Simulation summary

bixbyite indium(III) oxide in Ia-3, #206, H–N defect pair (H_i–N_O), charge 0, atom: O with 4 In at 2.11 to 2.28 Å, 2.8 Å from the defect by HSE06 ΔSCF on r²SCAN geometries (remark: such values missed their lab check) -> ΔE_B(O 1s) relative to the perfect crystal -0.21 eV
amorphous layers of HfO2 and SiO2 between TiN(001) contacts with 1.7 × 10¹⁴ cm⁻² of additional oxygen, O atom (bonded to 1 Ti at 1.96 Å and 2 Hf at 2.00 to 2.13 Å; 2.7 Å from the defect's centre; 1.9 Å into the amorphous HfO2 from the electrode's outer plane) at interstitial F (1.8 Å into the amorphous HfO2 from the electrode's outer plane) in a stack by PBEsol ΔSCF on r²SCAN geometries (remark: atoms' shifts narrowly missed their lab check; one small model of the interface; includes a wider rearrangement of the stack) -> O 1s BE shift vs. the same atom without the defect -0.34 eV, contribution of initial-state effects to the oxygen 1s XPS shift compared with the same atom without the defect -0.31 eV, final-state term of ΔE_B(O 1s) relative to the same atom in the defect-free model -0.03 eV
bare amorphous InGaZnO4, O atom (bonded to C, and to Zn of the surface) of intact adsorbed Mo(CO)6, coverage 0.86 per nm² by r²SCAN ΔSCF on r²SCAN+rVV10 geometries (remark: not checked against measurements; one small patch, and a learned potential made the glass) -> core-level O 1s binding-energy shift (relative to O bonded to C in gaseous hexacarbonylmolybdenum) -0.07 eV, initial-state part of the O 1s shift (relative to O bonded to C in gaseous hexacarbonylmolybdenum) 1.03 eV, final-state (screening) part of the O 1s shift (relative to O bonded to C in gaseous hexacarbonylmolybdenum) -1.10 eV
o-phase Hf0.5Zr0.5O2(100) on an amorphous SiO2 layer, O atom (bonded to 1 Si at 1.70 Å, 1 Zr at 2.06 Å and 1 Hf at 2.20 Å; 2.2 Å from the defect's centre; 0.1 Å into the amorphous SiO2 from the interface) at an O vacancy (charge -2; 0.3 Å into the orthorhombic Hf0.5Zr0.5O2 from the interface) in a stack by r²SCAN ΔSCF on HSE06 geometries (remark: atoms' shifts narrowly missed their lab check; one small model of the interface; the alloy is an ordered stand-in) -> O 1s BE shift vs. the same atom without the defect -1.28 eV
amorphous gallium zinc oxide with an atomic Ga:Zn ratio of 1:5, O atom (neighbours Ga at 1.84 Å (which has 3 O), Zn at 1.98 Å (4 O), Zn at 2.01 Å (4 O), Zn at 2.26 Å (5 O); 2.86 Å from the defect) at an O vacancy (charge 0; the missing O was bonded to 2 Ga and 1 Zn; nearest metals Ga at 1.4 Å, Ga at 1.6 Å, Zn at 1.7 Å, Zn at 3.3 Å and Zn at 3.4 Å) by HSE06 ΔSCF on r²SCAN geometries (remark: not checked against measurements; a learned potential made the glass) -> O 1s core-level binding energy shift relative to the O average in the defect-free film -0.24 eV
pristine W(110), O atom (bonded to C and Hf) of intact adsorbed Hf(OMe)4, coverage = 0.88/nm2 by PBEsol ΔSCF on r²SCAN+rVV10 geometries (remark: not checked against measurements) -> core-level O 1s binding-energy shift (relative to O bonded to C and Hf in gaseous Hf(OMe)4, after adding the adsorbate-free surface's work function) -0.52 eV
amorphous In-Ga-Zn oxide (In:Ga:Zn = 2:1:1), O atom (neighbours Ga at 1.91 Å (which has 4 O), Ga at 1.94 Å (4 O), Zn at 2.16 Å (4 O), In at 2.31 Å (5 O)), defect-free, quenched sample 1 by r²SCAN ΔSCF (remark: not checked against measurements; a learned potential made the glass) -> O 1s core-level binding energy shift relative to the O average in the defect-free film 0.49 eV
SiO2 on Si(110), O atom (bonded to 2 Si at 1.61 to 1.62 Å with an angle of 153°; 2.5 Å from the defect's centre; 4.9 Å into the amorphous SiO2 from the interface) at an O vacancy (charge 0; 5.5 Å into the amorphous SiO2 from the interface) in a stack by HSE06 ΔSCF (remark: atoms' shifts narrowly missed their lab check; one small model of the interface) -> O 1s BE shift vs. the same atom without the defect -0.12 eV
amorphous indium gallium oxide with an atomic In:Ga ratio of 1:1, O atom (of a hydroxyl; neighbours Ga at 1.90 Å (which has 4 O), Ga at 1.90 Å (4 O); H at 1.002 Å; 1.0 Å from the defect) at an O vacancy holding two H (charge +2; as one H on metal and a hydroxyl; the missing O was bonded to 1 In and 2 Ga; nearest metals In at 2.0 Å, Ga at 2.2 Å, Ga at 2.2 Å, Ga at 3.2 Å and In at 3.3 Å) by HSE06 ΔSCF on r²SCAN geometries (remark: a learned potential made the glass; the structure isn't a minimum in HSE06; without the cell's charged background, about 0.2 eV higher per unit of positive charge) -> O 1s core-level binding energy shift relative to the O average in the defect-free film 1.67 eV
monoclinic HfO2 in P21/c, P on Hf's site, charge -1, atom: O with 3 Hf at 2.06 to 2.11 Å, 2.8 Å from the defect by r²SCAN ΔSCF (remark: such values missed their lab check) -> O 1s core-level shift relative to the same site in the perfect crystal -1.00 eV, O 1s XPS chemical shift vs. the mean of all oxygen sites in the defect-free crystal -0.76 eV, initial-state component of the oxygen 1s XPS chemical shift, referenced to the same crystallographic site in the defect-free host -0.92 eV, screening contribution to the O 1s binding-energy shift with respect to the corresponding site in the pristine crystal -0.08 eV
tetragonal SrTiO3 in I4/mcm, atom: O with 2 Ti at 1.96 Å and 4 Sr at 2.67 to 2.85 Å by r²SCAN ΔSCF (remark: such values missed their lab check) -> O 1s XPS chemical shift vs. the mean of all oxygen sites in the defect-free crystal 0.00 eV
a-SiO2/a-InGaZnO4 stack, O atom (bonded to 1 Ga at 1.86 Å and 2 In at 2.15 to 2.34 Å; 2.8 Å from the defect's centre; 1.6 Å into the amorphous InGaZnO4 from the interface) at an O vacancy with added H (charge +1; 0.4 Å into the amorphous SiO2 from the interface) in a stack by PBEsol ΔSCF on HSE06 geometries (remark: atoms' shifts narrowly missed their lab check; one small model of the interface) -> O 1s BE shift vs. the same atom without the defect 0.46 eV, contribution of initial-state effects to the oxygen 1s XPS shift compared with the same atom without the defect 0.67 eV, final-state term of ΔE_B(O 1s) relative to the same atom in the defect-free model -0.21 eV
alpha-quartz silicon dioxide, Li–Zr defect pair (Li_i–Zr_Si), charge +1, atom: O with 1 Si at 1.63 Å, 1 Li at 1.97 Å and 1 Zr at 1.99 Å, 2.0 Å from the defect by PBEsol ΔSCF on r²SCAN geometries (remark: such values missed their lab check) -> ΔE_B(O 1s) relative to the perfect crystal 0.42 eV
monoclinic zirconium dioxide in P21/c, #14, vacancy–Ge defect pair (V_O–Ge_Zr), charge -2, on the O site with 3 Zr at 2.05 to 2.16 Å, atom: O with 1 Ge at 1.96 Å and 2 Zr at 2.02 to 2.14 Å, 2.0 Å from the defect by HSE06 ΔSCF on r²SCAN geometries (remark: such values missed their lab check) -> O 1s core-level shift relative to the same site in the perfect crystal -0.60 eV, O 1s XPS chemical shift vs. the mean of all oxygen sites in the defect-free crystal -0.85 eV
pristine Ru(0001), O atom (in Cl3OW; bonded to W, and to Ru of the surface) of reacted WOCl4 (split into Cl3OW (on Ru) and Cl (on Ru)), coverage = 0.99/nm2 by r²SCAN ΔSCF on r²SCAN+rVV10 geometries (remark: not checked against measurements; other products may be lower) -> BE(O 1s) + Φ(adsorbate-free surface) − BE(O 1s, O bonded to W in WOCl4 gas) -3.54 eV, O 1s BE shift, initial-state part (adsorbate-free surface WF added, reference: O bonded to W in gas-phase WOCl4) -0.84 eV, final-state contribution to the O 1s core-level shift relative to O bonded to W in gas-phase WOCl4, with the work function of the adsorbate-free surface added -2.70 eV
amorphous multicomponent oxide with In, Ga and Zn cations in a mole ratio of 3:1:2, O atom (neighbours Zn at 2.02 Å (which has 4 O), Ga at 2.10 Å (5 O), In at 2.22 Å (6 O), In at 2.24 Å (6 O)), melt-quench model no. 2, without defects by LAK ΔSCF on r²SCAN geometries (remark: not checked against measurements; a learned potential made the glass) -> O 1s core-level binding energy shift relative to the O average in the defect-free film -0.18 eV
HfO2 film on the In-terminated InAs(001) substrate, O atom (bonded to 1 Hf at 1.93 Å and 1 In at 2.02 Å with an angle of 128°; at the interface) in a stack by HSE06 ΔSCF (remark: atoms' shifts narrowly missed their lab check; one small model of the interface) -> oxygen 1s binding energy minus its average over the interior of the amorphous HfO2 layer -1.51 eV
TiN(001)/a-HfO2/TiN(001) stack with 5.2 extra O atoms per nm², added O atom (bonded to 5 Ti at 2.07 to 2.26 Å; in the electrode's outer plane) at O on N's site (in the electrode's outer plane) in a stack by r²SCAN ΔSCF (remark: atoms' shifts narrowly missed their lab check; one small model of the interface; the stack has a lower, rebuilt form; the shift's zero is unsure by a few tenths of an eV) -> O 1s binding energy minus its average over sites 3 to 5.5 Å from the metal in amorphous HfO2 without the defect 0.59 eV
amorphous indium zinc oxide with an atomic In:Zn ratio of 1:2, O atom (neighbours Zn at 1.93 Å (which has 4 O), Zn at 1.96 Å (4 O), In at 2.22 Å (6 O), In at 2.32 Å (5 O)), melt-quench model no. 1, without defects by HSE06 ΔSCF on r²SCAN geometries (remark: not checked against measurements; a learned potential made the glass) -> O 1s core-level binding energy shift relative to the O average in the defect-free film 0.10 eV
TiN(001)/a-Al2O3/TiN(001) stack with 5.2 extra O atoms per nm², O atom (bonded to 5 Ti at 2.06 to 2.27 Å; 0.1 Å from the defect's centre; in the electrode's outer plane) at an N vacancy (in the electrode's outer plane) in a stack by PBEsol ΔSCF on r²SCAN geometries (remark: atoms' shifts narrowly missed their lab check; one small model of the interface; the stack has a lower, rebuilt form; includes a wider rearrangement of the stack; atoms move off their sites; the shift's zero is unsure by a few tenths of an eV) -> O 1s binding energy minus its average over sites 3 to 5.5 Å from the metal in amorphous Al2O3 without the defect -0.14 eV, O 1s core-level shift in the initial-state approximation, referenced to the average over sites 3–5.5 Å from the metal in defect-free a-Al2O3 1.64 eV, screening part of the O 1s XPS chemical shift, measured from the mean line position 3–5.5 Å away from the metal in amorphous Al2O3 with the defect absent -1.78 eV
HfO2/SiO2 (IL)/Si(001), O atom (bonded to 1 Si at 1.61 Å and 1 Hf at 2.01 Å with an angle of 141°; 0.1 Å into the amorphous SiO2 from the SiO2/HfO2 interface nearest the channel's lower face) in a stack by PBEsol ΔSCF on HSE06 geometries (remark: atoms' shifts narrowly missed their lab check; one small model of the interface) -> O 1s binding energy minus its mean inside the amorphous SiO2 on the top side of the channel -1.32 eV, initial-state component of the O 1s binding-energy shift, referenced to the average peak position inside the a-SiO2 on the channel's top surface -0.69 eV, total minus initial-state O 1s core-level shift, both relative to the mean line inside the amorphous SiO2 on the channel's upper face -0.63 eV
HfO2-covered Si(001), O atom (bonded to 3 Hf at 2.03 to 2.11 Å; 2.6 Å from the defect's centre; 5.2 Å into the amorphous HfO2 from the interface) at an O vacancy (charge 0; 4.2 Å into the amorphous HfO2 from the interface) in a stack by PBEsol ΔSCF on HSE06 geometries (remark: atoms' shifts narrowly missed their lab check; one small model of the interface) -> O 1s BE shift (reference: mean peak position inside the amorphous HfO2, defect absent) 0.30 eV, initial-state term of the O 1s XPS chemical shift, measured from the mean peak position within the amorphous HfO2 layer of the model without the defect 0.39 eV, O 1s final-state shift, referenced to the mean peak position in the interior of the pristine amorphous HfO2 -0.09 eV
a-ZrO2/a-Al2O3 stack, O atom (bonded to 4 Zr at 2.02 to 2.82 Å; 5.7 Å into the amorphous ZrO2 from the interface) in a stack by PBEsol ΔSCF on HSE06 geometries (remark: atoms' shifts narrowly missed their lab check; one small model of the interface) -> oxygen 1s binding energy minus its average over the interior of the amorphous ZrO2 layer -0.24 eV, O 1s binding energy shift without final-state screening, measured from the average line inside the amorphous ZrO2 -0.23 eV, final-state term of ΔE_B(O 1s) relative to the mean line inside the a-ZrO2 -0.01 eV
amorphous multicomponent oxide with In, Ga and Zn cations in a mole ratio of 3:1:1, O atom (neighbours In at 2.04 Å (which has 5 O), In at 2.08 Å (5 O), In at 2.11 Å (5 O); 2.85 Å from the defect) at an O vacancy holding one H (charge -1; as H on metal; the missing O was bonded to 2 In and 1 Zn; nearest metals In at 1.6 Å, In at 2.1 Å, In at 2.2 Å, Zn at 2.6 Å and Zn at 3.1 Å) by HSE06 ΔSCF on r²SCAN geometries (remark: not checked against measurements; a learned potential made the glass; it may ionize in a larger cell; metals trap two of the electrons, and in HSE06 such forms are almost never as stable as charge +1; without the cell's charged background, about 0.2 eV higher per unit of positive charge) -> O 1s core-level binding energy shift relative to the O average in the defect-free film -0.22 eV
pristine Mo(110), O atom (bonded to C, and to 2 Mo of the surface) of intact adsorbed MeCHO, coverage = 0.89/nm2 by RPBE ΔSCF on r²SCAN+rVV10 geometries (remark: not checked against measurements) -> core-level O 1s binding-energy shift (relative to O bonded to C in gaseous MeCHO, after adding the adsorbate-free surface's work function) -2.73 eV
amorphous In-Ga-Zn oxide (In:Ga:Zn = 4:1:1), O atom (of a hydroxyl; neighbours Zn at 1.92 Å (which has 5 O), In at 2.26 Å (5 O); H at 0.974 Å; 0.97 Å from the defect) at interstitial H (charge -1; as a hydroxyl; nearest metals Zn at 2.5 Å, In at 2.8 Å, In at 2.8 Å, Ga at 3.0 Å and Ga at 3.1 Å) by HSE06 ΔSCF on r²SCAN geometries (remark: a learned potential made the glass; it may ionize in a larger cell; metals trap two of the electrons, and in HSE06 such forms are almost never as stable as charge +1; without the cell's charged background, about 0.2 eV higher per unit of positive charge) -> O 1s core-level binding energy shift relative to the O average in the defect-free film 0.42 eV
amorphous multicomponent oxide with In, Ga and Zn cations in a mole ratio of 1:3:2, O atom (neighbours Ga at 1.82 Å (which has 4 O), Zn at 1.96 Å (5 O), Ga at 2.01 Å (5 O), Zn at 2.28 Å (4 O); 3.37 Å from the defect) at interstitial H (charge -1; as H on metal; nearest metals In at 1.8 Å, Zn at 2.2 Å, Zn at 2.9 Å, Zn at 2.9 Å and Ga at 3.1 Å) by LAK ΔSCF on r²SCAN geometries (remark: not checked against measurements; a learned potential made the glass; usually not the lowest form at this charge; includes a lasting rearrangement of the glass; without the cell's charged background, about 0.2 eV higher per unit of positive charge) -> O 1s core-level binding energy shift relative to the O average in the defect-free film 0.31 eV
clean β-Ga2O3(010) surface, O atom (in ClMoO2; bonded to Mo, and to Ga of the surface) of the adsorbed product of the step MoO2Cl2 → MoO2Cl* + Cl*, coverage = 0.73/nm2 by HSE06 ΔSCF on r²SCAN+rVV10 geometries (remark: not checked against measurements; the surface is metastable, as it has a lower form; the product may have lower forms) -> O 1s XPS chemical shift referenced to the O atom bonded to Mo in the free MoO2Cl2 molecule -1.42 eV
a-HfO2 with Ru(0001) top and bottom electrodes, O atom (bonded to 2 Hf at 1.96 to 2.03 Å with an angle of 112°; 4.9 Å into the amorphous HfO2 from the electrode's outer plane) in a stack by LAK ΔSCF on r²SCAN geometries (remark: atoms' shifts narrowly missed their lab check; one small model of the interface; the stack has a lower, rebuilt form; the shift's zero is unsure by a few tenths of an eV) -> ΔBE(O 1s) vs. the mean in amorphous HfO2 at 3–5.5 Å from the metal -0.90 eV
Mo(110)/a-Al2O3/Mo(110) (+6.2 O/nm²), O atom (bonded to 2 Al at 1.70 to 1.85 Å and 1 Mg at 1.98 Å; bonded to the added Mg; 3.3 Å into the amorphous Al2O3 from the electrode's outer plane) at Mg on Al's site (2.5 Å into the amorphous Al2O3 from the electrode's outer plane) in a stack by LAK ΔSCF on r²SCAN geometries (remark: atoms' shifts narrowly missed their lab check; one small model of the interface; the stack has a lower, rebuilt form; the shift's zero is unsure by a few tenths of an eV) -> O 1s binding energy minus its average over sites 3 to 5.5 Å from the metal in amorphous Al2O3 without the defect -1.43 eV
clean (10-10)-oriented AlN surface, O atom (bonded to C) of intact adsorbed CO, coverage = 1.08/nm2 by r²SCAN ΔSCF on r²SCAN+rVV10 geometries (remark: not checked against measurements; less sure, as electrons probably drifted into a level that the hole pulls down) -> O 1s XPS chemical shift referenced to the O atom bonded to C in the free CO molecule -3.31 eV, final-state term of ΔBE(O 1s) vs. gas-phase CO (reference O bonded to C) -3.75 eV
cubic boron nitride, O–C defect pair (O_N–C_B), charge 0, atom: O with 3 B at 1.51 Å, part of the defect by r²SCAN ΔSCF (remark: such values missed their lab check) -> O 1s binding energy minus that of oxygen substituting for nitrogen in charge state +1 -2.12 eV, initial-state O 1s binding-energy shift with respect to the O_N defect with charge +1 -2.58 eV, final-state component of the O 1s CLS (vs. O_N with q = +1) 0.46 eV